Simulation summary

* MgHg₃Se₄ (210) in P-43m, terminated by half a layer of Hg over half a layer of Se, Mg (out of MgHg) and 2 Se, from the bulk band edges: hybrid DFT (HSE06) ionization potential (IP) 5.82 eV
* SrCo(AsO₄)(OH) in P2₁2₁2₁, (110)-oriented surface, terminated by O over O, Sr and AsO₂: r2SCAN+U outward shift δz of outer O atoms with respect to mid-slab -0.03 angstrom